LDA predicts that GeSiCSn(11-20) (#160) (d_slab = 7.4 Å) (remark: doubtful: it includes the strain energy of another functional's geometry) has a surface energy of 1.29 J/m2. GGA-PBEsol predicts that the (001) surface plane of ZnSnO3 (zinc metastannate) (#12) (d_slab = 5.9 Å) has a surface energy of 0.73 J/m2. MACE-MPA-0+D3(BJ) (machine-learned potential) predicts that the (110) surface of rock-salt MgSe (Fm-3m) (9.7 Å film) has a surface energy of 0.95 J/m2. GGA-PBEsol predicts that the (100) surface of HfTiGeSi3 (C2) (4.3 Å film) has a surface energy of 1.69 J/m2. r²SCAN predicts that Cd3HgZnTe5(010) (#8) (d_slab = 9.1 Å) (remark: doubtful: it includes the strain energy of another functional's geometry) has a surface energy of 0.23 J/m2. LDA predicts that ScAg2(001) (#139) (d_slab = 4.5 Å) (remark: doubtful: it includes the strain energy of another functional's geometry) has a surface energy of 1.62 J/m2. PBE+D4 predicts that rocksalt sodium bromide(110) (d_slab = 10.6 Å) has a surface energy of 0.34 J/m2. As measured, NaBr (Fm-3m) has a surface energy of 0.178 J/m² ((001) face, extrapolated to 0 K, cleavage or contact angle). r2SCAN+D4 gives the (0001) surface plane of corundum (alumina) (d_slab = 4.4 Å) (remark: doubtful: it includes the strain energy of another functional's geometry) a surface energy of 2.14 J/m2. When Al2O3 (R-3c) is measured, the mean surface energy is 1 J/m² (from equilibrium with liquid nickel, sessile drop). LDA predicts that TaNbC2(110) (#123) (d_slab = 4.4 Å) has a surface energy of 2.07 J/m2. LDA gives InAl2P2As(11-20) (#156) (d_slab = 10.0 Å) (remark: doubtful: it includes the strain energy of another functional's geometry) a surface energy of 0.92 J/m2. LDA gives WC-type molybdenum phosphide(11-20) (d_slab = 8.1 Å) (remark: doubtful: it includes the strain energy of another functional's geometry) a surface energy of 2.94 J/m2. GGA-PBEsol gives rutile vanadium dioxide(100) (#136) (d_slab = 9.1 Å) a surface energy of 0.72 J/m2.